monoclinic Pt3Si, p-type conduction
functional: r²SCAN with spin–orbit coupling
remark: The undoped crystal's own electrons and holes change the coefficient by 10 μV/K or more up to 10²¹ per cm³ at 300 K, up to 10²¹ at 600 K and up to 10²¹ at 900 K, and the second set's often at heavier doping and lower temperature too. Those values hang on the overlap, and on giving electrons and holes the same relaxation time
S (300 K, doping 1e+18 cm⁻³): 7 μV/K
S (300 K, doping 1e+19 cm⁻³): 8 μV/K
S (300 K, doping 1e+20 cm⁻³): 11 μV/K
S (300 K, doping 1e+21 cm⁻³): 30 μV/K

cubic CsClO4 (F-43m)
functional: r2SCAN
static dielectric constant ε0: 4.6

rhombohedral SrNi2TeO6 (R3, No. 146), at 600 K
functional: r²SCAN+U
lattice contribution to the thermal conductivity along a within one grain of size 100 nm: 1.9 W/(m·K)
intragrain lattice thermal conductivity along b for a grain size of 100 nm: 1.9 W/(m·K)
intragranular κ_lat along the c axis (grain size 100 nm): 1.8 W/(m·K)

monoclinic Rb2Ge2S5 (C2/c, No. 15), at 300 K
functional: r²SCAN+rVV10
upper cut-off frequency enclosing 50% of the integrated spectral thermal conductivity κ(ω): 21 cm^-1
upper cut-off frequency enclosing 90% of the integrated spectral thermal conductivity κ(ω): 69 cm^-1

PtTi3S8 (R-3m)
functional: r²SCAN with spin–orbit coupling
remark: The undoped crystal's own electrons and holes change the coefficient by 10 μV/K or more up to 10¹⁹ per cm³ at 600 K and up to 10²⁰ at 900 K, and the second set's often at heavier doping and lower temperature too. Those values hang on the gap, and on giving electrons and holes the same relaxation time. r2SCAN usually makes a gap too narrow. HSE06 gives these bands a gap of 0.74 eV
intrinsic Seebeck coefficient at 300 K: 140 μV/K
intrinsic Seebeck coefficient at 600 K: 90 μV/K
intrinsic Seebeck coefficient at 900 K: 64 μV/K

tetragonal BaSrMn2O5 (P4/mmm, No. 123), at 300 K
functional: r²SCAN+U
3rd-order/2nd-order force ratio in percent for thermal displacements with classical statistics: 16
Γ_4ph as a percentage of Γ_total for heat-carrying phonons: 5
100 × κC/(κP + κC): 3

rhombohedral Y3InO6 (R-3, No. 148)
functional: r2SCAN
high-frequency relative permittivity: 3.80
lattice contribution to the static dielectric constant: 7.76
index of refraction (n): 1.95
refractive index anisotropy (Δn): 0.020
normal-incidence reflectance below the band gap: 0.104
electronic polarizability: 16.7 Å³ per formula unit

orthorhombic Ba4CoTi2O10 (Cmce, No. 64)
functional: r²SCAN+U
remark: has imaginary modes; without LO-TO splitting
highest-frequency Γ mode without LO–TO splitting: 800 cm^-1